Simulation summary

Compound & Space group & System & Functional & r2SCAN superconducting critical temperature from the anisotropic Eliashberg equations with any spin–orbit coupling (SOC) correction applied [K] \\
\hline
cubic Zr4BN3 & Pm-3m & - & anisotropic Eliashberg theory in r²SCAN & 6.0 \\
ScZrN2 & R-3m & - & anisotropic Eliashberg theory in r²SCAN & 4.1 \\
orthorhombic Y3As2Se & Immm & - & anisotropic Eliashberg theory in r²SCAN & 0.0 \\
monoclinic Ti6C5 & C2/m & - & anisotropic Eliashberg theory in r²SCAN & 0.0 \\
orthorhombic Sc2Mg3Ni2 & Cmmm & - & anisotropic Eliashberg theory in r²SCAN & 0.1 \\
Pd3CdH & Pm-3m & - & anisotropic Eliashberg theory in r²SCAN & 9.8 \\
A15 Mo3Ge & - & - & anisotropic Eliashberg theory in r²SCAN & 1.5 \\
Sr2CaRh & Cmcm & - & anisotropic Eliashberg theory in r²SCAN & 0.0 \\
monoclinic Sc3NiSi3 & C2/m & - & anisotropic Eliashberg theory in r²SCAN & 0.0 \\
cubic YIn7 & Fm-3m & - & anisotropic Eliashberg theory in r²SCAN & 3.1 \\
Ni2Zn3Ge & Fd-3m & - & anisotropic Eliashberg theory in r²SCAN & 0.0 \\
Y3AsSe2 & Immm & - & anisotropic Eliashberg theory in r²SCAN & 0.2 \\
orthorhombic ZrTi2Ni & Cmcm & spin-orbit: if heavy & anisotropic Eliashberg theory in r²SCAN & 6.6 \\
rhombohedral Nb3Mo3Al2 & R32 & - & anisotropic Eliashberg theory in r²SCAN & 12.3 \\
orthorhombic Cu7Ag & Pmmm & - & anisotropic Eliashberg theory in r²SCAN & 0.0 \\
tetragonal Mo3Si4 & I4/mmm & - & anisotropic Eliashberg theory in r²SCAN & 0.0 \\
TiNb5C4 & C2/m & - & anisotropic Eliashberg theory in r²SCAN & 0.2 \\
La3RhSe2 & C2/m & spin-orbit: if heavy & anisotropic Eliashberg theory in r²SCAN & 0.3 \\
Ti4BN2 & Cmcm & spin-orbit: if heavy & anisotropic Eliashberg theory in r²SCAN & 1.4 \\
Sc2Zr3N4 & C2/m & spin-orbit: if heavy & anisotropic Eliashberg theory in r²SCAN & 0.8 \\
orthorhombic CaZnGa & Imm2 & - & anisotropic Eliashberg theory in r²SCAN & 0.0 \\
TiCu5 & P-62m & spin-orbit: if heavy & anisotropic Eliashberg theory in r²SCAN & 0.5 \\
SrSi6 & Cmcm & - & anisotropic Eliashberg theory in r²SCAN & 1.2 \\
CrB-type YSi & Cmcm & - & anisotropic Eliashberg theory in r²SCAN & 0.0 \\
NiRu3Al4 & Im-3m & spin-orbit: if heavy & anisotropic Eliashberg theory in r²SCAN & 0.0 \\
monoclinic Ti5O & C2/m & spin-orbit: if heavy & anisotropic Eliashberg theory in r²SCAN & 0.5 \\
orthorhombic MoNiB2 & Pnma & spin-orbit: if heavy & anisotropic Eliashberg theory in r²SCAN & 0.0 \\
monoclinic Ca3PdSi3 & C2/m & spin-orbit: if heavy & anisotropic Eliashberg theory in r²SCAN & 0.1 \\
orthorhombic La2PdGa3 & Pmc21 & spin-orbit: if heavy & anisotropic Eliashberg theory in r²SCAN & 3.3 \\
tetragonal Ru4Rh5 & I4/mmm & - & anisotropic Eliashberg theory in r²SCAN & 1.2 \\
orthorhombic CuSe2 & Pnnm & - & anisotropic Eliashberg theory in r²SCAN & 0.6 \\
cubic Y3Pd20P6 & Fm-3m & - & anisotropic Eliashberg theory in r²SCAN & 1.0 \\